First-principles data

Q: What does r2SCAN on HSE06 geometries give for the W-Al pair (W_{Hf}–Al_{Hf}) in monoclinic hafnium(IV) oxide in P2_1/c (charge 0, spin 1/2, about C1 symmetry, nucleus: Hf with 7 O at 2.02 to 2.24 Å, 3.38 Å from the atom with the most spin) (remark: hardly checked against measurements for such a metal; the isotropic part lacks core polarization)?
A: The ¹⁷⁷Hf Fermi contact hyperfine interaction is 30.5 MHz and the ¹⁷⁷Hf anisotropic hyperfine parameter b (A∥ = a + 2b) is 0.95 MHz.

Task: estimate the optB86b-vdW on r2SCAN geometries result for vacancy-mediated Ag diffusion in intermetallic ScAl in Pm-3m (on Sc's site, paired with a vacancy of Sc, rich limits set by the pure elements or spontaneous vacancies, ignoring other compounds) (remark: the same calculation in r2SCAN missed its lab check; the whole cell distorts, so it may depend on the cell's size; an upper bound; diffusion in real samples may be far faster).
Answer: activation energy of diffusion with equilibrium vacancies, Sc-rich 2.60 eV and activation energy of diffusion with equilibrium vacancies, Al-rich 1.64 eV